First-principles data

* monoclinic ordered Ge0.25Si0.75 [P2/m, No. 10], -0.8% (100) biaxial strain: SevenNet-0 (machine-learned potential) cell volume per atom 20.9 A^3/atom
* rhombohedral Ti5Al2C3 [R-3m, No. 166]: DFT (PBE) (remark: doubtful: it includes the strain energy of another functional's geometry) formation energy from the elements -0.79 eV per atom
* monoclinic ordered Rb0.5Na0.5HO [Pm, No. 6], +1% (001) biaxial strain: DFT (PBE) lowest optical phonon frequency at Γ (imaginary shown as negative) 71.87 cm-1
* In3GaTe4 [P3m1]: PBE+D3 (remark: doubtful: the gap is so narrow that the bands may be crossed or inverted) calculated minimum direct energy gap 0.131 eV
* bcc aluminum: LDA (VWN) (remark: doubtful) Fermi-surface average of v_F 16.27 10⁵ m/s
* trigonal TiSn3S4Se4 [P3m1, No. 156], uniaxial strain ε = +2% along [0001]: PBE+D3(BJ) strain energy 0.561 meV atom⁻¹, uniaxial stress (+ tensile, − compressive) 0.585 GPa
* Cd3B2Pb3C2 [P-6m2]: DFT (PBE) density of states within about 0.2 eV of the Fermi energy 0.414 states/eV per atom
* hexagonal AlBNAs [P-6m2, No. 187], uniaxial strain ε = +2% along [11-20]: PBE+D3(BJ) strain energy 6.301 meV atom⁻¹, uniaxial stress (+ tensile, − compressive) 6.897 GPa
* germanium monosulfide (GeS), ultrathin sheet, uniaxial ε = +1.5% along the shortest lattice translation: r2SCAN meta-GGA calculated energy band gap 2.04 eV
* monoclinic LaY5Al2O12 [Cm, No. 8], +3.38% shear deformation between [001] and [010]: DFT-LDA calculated energy band gap 4.30 eV
* Al2AsP [R3m]: DFT (PBEsol) calculated minimum direct energy gap 2.123 eV
* TiSi [Cmmm], at 7.5 GPa: DFT (PBEsol) cell volume per atom 13.4 A^3/atom
* orthorhombic Pb3Si2C3 [Amm2, No. 38]: DFT (PBE) calculated energy band gap 0.00 eV
* V2CrN3 [Immm]: DFT (PBE) (remark: doubtful) total magnetic moment per atom 0.06 Bohr magnetons per atom
* cubic nickel monosilicide (NiSi) [Fm-3m, No. 225]: DFT-LDA density of states within about 0.2 eV of the Fermi energy 0.548 states/eV per atom, Fermi-surface average of v_F 8.306 10⁵ m/s, total energy with respect to the P213 structure 513.2 meV atom⁻¹
* tetragonal Cs2SnBrClI4 [I4mm, No. 107], +3% (001) biaxial strain: r2SCAN meta-GGA m_e* 0.39 m₀
* tetragonal potassium tetrachloropalladate(II) (K2PdCl4) [P4/mmm, No. 123], +0.75% (001) biaxial strain: SCAN strain energy 0.164 meV atom⁻¹, mean in-plane normal stress in the tension-positive convention 0.244 GPa
* trigonal LiCaGaAs2 [P3m1, No. 156], -3.6% biaxial strain in (0001), no Poisson relaxation: PBE+D3 lowest optical phonon frequency at Γ (imaginary shown as negative) 87.67 cm-1
* rhombohedral ScYAl2O6 [R3, No. 146]: MACE-MPA-0 (machine-learned potential) cell volume per atom 10.9 A^3/atom
* rhombohedral tetratin triphosphide (Sn4P3) [R-3m, No. 166], uniaxial strain ε = -0.75% along [11-20]: DFT (PBE) cell volume per atom 23.8 A^3/atom
* orthorhombic Al3BSb2As2 [Pmm2, No. 25]: HSE06 hybrid DFT calculated energy band gap 0.49 eV
* V2HfSi [Fm-3m]: DFT (PBEsol) (remark: doubtful) calculated energy band gap 0.00 eV
* hexagonal Al3CuS3Te2 [P-62m, No. 189]: PET-OMAD-S (machine-learned potential) cell volume per atom 27.2 A^3/atom
* monoclinic zinc metagermanate (ZnGeO3) [C2/c, No. 15], uniaxial strain ε = +2.4% along [001]: DFT (PBE) strain energy 1.465 meV atom⁻¹, uniaxial stress (+ tensile, − compressive) 1.826 GPa